First-principles data

Ni20Al3B6 [Fm-3m] / DFT (r2SCAN) / mean atomic volume 10 Å³ per atom
MgSn(BO3)2 [R-3] / DFT (r2SCAN) / rigidity modulus 91 GPa / Young's modulus E 228 GPa
Li2Ca9BiNi4Si8O32 [P1] / DFT (r2SCAN) / mean atomic volume 12 Å³ per atom
InSe [Pnnm] / DFT (r2SCAN) / calculated minimum vertical gap between the valence and conduction bands 1.67 eV; vs experimental value: InSe (rhombohedral, R3m): smallest direct gap = 1.35 eV